With TASK, we obtain for a neutral Y vacancy (V_Y) in YAgHfS4 [Imma] (28-atom cell) (remark: doubtful: the moment doesn't fit the electron count, so bands are partly filled on this k-mesh) a net spin moment of the cell of 1.993 μB and a largest spin moment on one atom of 0.185 μB. With r2SCAN meta-GGA, we obtain for Mg10Zn2Sc [P1] (close pair) a density of states within about 0.4 eV of the Fermi level of 0.382 states/eV per atom and an interaction energy of the pair (negative for attraction) of 0.151 eV. Calculations on Zn on the Pt site (Zn_Pt) in YPtPdIn [F-43m] (1 in 8) with TM yield a density of states within about 0.4 eV of the Fermi level of 0.482 states/eV per atom. Calculations on Sn6GaBi [P4/mmm] with r2SCAN meta-GGA yield a density of states within about 0.4 eV of the Fermi level of 0.548 states/eV per atom. With MS-PBEl, we obtain for YbOs2 [P63/mmc] a density of states within about 0.4 eV of the Fermi level of 0.955 states/eV per atom. With HSE06 hybrid DFT, we obtain for ZrInSb2(010) [Amm2] (5.9 Å film) (remark: doubtful) a density of states within about 0.2 eV of the Fermi level of 0.437 states/eV per atom. Calculations on wurtzite-stannite Cu2ZnGeS4 [Pmn21] with r2SCAN meta-GGA yield a formation energy of -0.57 eV/atom. With evGW0@r2SCAN, we obtain for InAlPSb [P2221] (remark: doubtful: differences from other cells or methods may come from unequal k-meshes, smearings or other settings) a computed widest gap near the Fermi level of 0.885 eV and a computed gap between filled and empty levels of 0.885 eV. With r2SCAN+rVV10, we obtain for a neutral Mg vacancy (site 3 of 3) in SrMg6In6 [C2/m] (26-atom cell, from the pure elements) (remark: doubtful) a formation energy of 0.72 eV. With HISS, we obtain for the (100) surface of K2AgVSe4 [Fddd] (4.4 Å film) a net magnetic moment of 0.25 μB/atom. Calculations on a neutral He interstitial in Nb2AlSb3 [P-4m2] (24-atom cell) with HSE06 hybrid DFT yield a density of states within about 0.4 eV of the Fermi level of 0.179 states/eV per atom. Calculations on S substituting for O (site 1 of 3) in gamma-Ti3O5 [C2/c] (1 in 20) with OFR2 yield a density of states within about 0.4 eV of the Fermi level of 0.685 states/eV per atom. Calculations on Co6BSi2 [P-62m] with HSE06 hybrid DFT (remark: doubtful: the run may have ended in a false, metastable or unconverged electronic or spin state) yield a density of states within about 0.4 eV of the Fermi level of 0.292 states/eV per atom and a spin polarisation near the Fermi level of -52.75 %. Calculations on Pt4Pd4Bi(100) [I4/mmm] (16.9 Å film) with rev-vdW-DF2 (remark: doubtful: it includes the strain energy of another functional's geometry) yield a surface energy of 1.96 J/m2. With r2SCAN meta-GGA, we obtain for the (010) surface of SrPdNiGa5 [Imm2] (7.1 Å film) a mean distance to the nearest neighbour of 2.499 Å, a distance between the film's outermost nuclei of 6.028 Å and a shortest distance between two atoms of 2.276 Å. With HSE06 hybrid DFT, we obtain for ordered Tl8Al0.5Ga0.5 [C2/m] a volume of 29.1 Å³/atom. With SevenNet-0 (machine-learned potential), we obtain for Li2ZnHfS4 [P-42m] a shear modulus (Hill average) of 15.11 GPa, a Young's modulus (Hill average) of 40.18 GPa, an elastic constant C11 of 52.32 GPa, an elastic constant C12 of 36.98 GPa, an elastic constant C13 of 30.95 GPa and an elastic constant C33 of 52.17 GPa. With rMS-RPBEl, we obtain for SnPbGe6Se6Te2 [Pm] (remark: doubtful: it includes the strain energy of another functional's geometry) a formation energy of -0.15 eV/atom. With r2SCAN meta-GGA, we obtain for In on the Pd site (In_Pd) in BaPdRhGe2 [I-4m2] (1 in 5) a substitution energy of 1.60 eV. With vdW-DF2, we obtain for W2Mo3S5Se5 [Cm] a hole mass (harmonic mean over directions) of 0.850 m_e. Calculations on Hf4Ti2Si3Ge [Cm] with HSE06 hybrid DFT yield a density of states within about 0.4 eV of the Fermi level of 0.444 states/eV per atom and an energy of mixing from Hf2TiSi2 and Hf2TiGe2 in the C2/m structure of 12.93 meV/atom. With rev-vdW-DF2, we obtain for a sheet of Hf2S3Te [C2/m] (1 layer) (remark: doubtful) an electron affinity of 5.19 eV. Calculations on a slab model of the (100) surface of Fe2RhAu (about 8 Å thick ({110} on the underlying tetragonal axes), with Ag for the outermost Au) with r2SCAN meta-GGA yield a density of states within about 0.2 eV of the Fermi level of 0.710 states/eV per atom, a spin polarisation near the Fermi level of -65.24 % and a largest spin moment on one atom of 3.259 μB. Calculations on the (0001) surface of PtAg [P-3m1] (9.5 Å film) with N12 yield a density of states within about 0.2 eV of the Fermi level of 0.794 states/eV per atom. With MS-PBEl, we obtain for Mg2NiSi(11-20) [P63/mmc] (4.1 Å film) a work function of 3.73 eV. With r2SCAN meta-GGA, we obtain for TiWMo2Si8 [P4/mmm] a density of states within about 0.4 eV of the Fermi level of 0.208 states/eV per atom. Calculations on neutral antisite Sc on the Pt sublattice (Sc_Pt) in Sc4Pt2AgZn [R-3m] (32-atom cell, from the pure elements) with r2SCAN meta-GGA yield a formation energy of 3.55 eV. With r2SCAN+SOC, we obtain for a neutral La vacancy (next to 5 P and 1 Sb) in La5P4Sb [C2/m] (30-atom cell, from the pure elements) (remark: doubtful: it includes the strain energy of another functional's geometry) a formation energy of 7.24 eV. Calculations on VCrIrSi(110) [F-43m] (4.1 Å film) with r2SCAN meta-GGA (remark: doubtful) yield a net magnetic moment of 0.48 μB/atom. Calculations on Cu2CrS4 [P-42m] with r2SCAN+rVV10 yield a lattice constant a of 5.207 Å, a lattice constant c of 5.123 Å, a density of 3.674 g/cm³, a mean distance to the nearest neighbour of 2.160 Å and a mean spacing of the layers of 5.123 Å. Calculations on Cd on the Ga site (Cd_Ga) in ZrNi4Ga [F-43m] (1 in 4) with DFT (PBEsol) yield a substitution energy of 0.43 eV. Calculations on RuRhTe4 [P21/c] with HSE06 hybrid DFT yield a density of states within about 0.4 eV of the Fermi level of 0.448 states/eV per atom.